Within PBEsol, a (001)-oriented surface of HfCoAs (hafnium cobalt arsenide) in Pnma (film thickness 10.7 Å) is found to have a work function of 3.90 eV.

Within SOGGA, the (010) surface of MnFe2Co3 in Cmmm (8.0 Å film) is found to have a work function of 4.93 eV.

Within r2SCAN, intermetallic Nb₅Co(010) surface in Cmmm (film thickness 13.3 Å) is found to have a work function of 4.54 eV.

Within LDA, the (110) surface of Ta2MoFe in Fm-3m (8.8 Å film) is found to have a work function of 4.85 eV.

Within PBEsol, intermetallic Au₈Al(101) surface in I4/mmm (film thickness 3.6 Å) is found to have a work function of 5.23 eV.

Within r2SCAN, a (110)-oriented surface of HfTi₂Sb (hafnium titanium antimonide) in Cmcm (film thickness 7.6 Å) is found to have a work function of 3.63 eV.

The (11-20) surface of Hf2S3 in R-3 (9.1 Å film) was studied in r2SCAN, where its work function equals 4.52 eV.

intermetallic BaCd(110) surface in Pm3̄m (film thickness 5.9 Å) was studied in PBEsol, where its work function equals 2.43 eV.

Within HSE06, the (110) surface of NbV4W5 in P4/mmm (6.5 Å film) is found to have a work function of 4.95 eV.

Within rev-vdW-DF2, a (110)-cut slab of intermetallic YAg₂In (~10 Å thick) is found to have a work function of 4.07 eV.

A (001) film of Nb2Ru (about 10 Å thick, with V for the outermost Nb) was studied in PBEsol, where its work function equals 3.82 eV.

intermetallic RuNi₄Al₅(110) surface in P4/mmm (film thickness 6.2 Å) was studied in r2SCAN, where its work function equals 4.81 eV.